- GaAuMg (Pnma): r²SCAN planar-surface α_s 29 %, negative of the ratio of the real to the imaginary part of the permittivity at 350 nm 0.74, R(350 nm) 64 %, visible light transmission (VLT) at 10 nm film thickness 24 %, polarization contrast in reflectance at 350 nm 6 points, middle principal plasma frequency normalised by the highest 0.95
- Al2CaSi2O8 (P2_1): HSE06 theoretical bandgap 6.63 eV